formula; case; theory; remark; ²H quadrupole coupling constant C_Q [MHz]; electric field gradient asymmetry parameter
amorphous InGaZnO4 (a-InGaZnO4); "H atom (neighbours Zn at 1.62 Å (which has 3 O), In at 1.91 Å (4 O); nearest O at 2.45 and 2.58 Å) at an O vacancy holding one H (charge -1; as H on metal; the missing O was bonded to 1 In, 1 Ga and 1 Zn; nearest metals Ga at 1.4 Å, In at 1.7 Å, Zn at 2.2 Å, Zn at 3.3 Å and In at 3.5 Å)"; HSE06 on r2SCAN geometries; "such values missed their lab check, which had only other elements; a learned potential made the glass; metals trap two of the electrons, and in HSE06 such forms are almost never as stable as charge +1"; 0.096; 0.03